Task: estimate the r²SCAN+D4 result for GeSiF8 (I41/a, No. 88).
Answer: net magnetization 0.0 μB/atom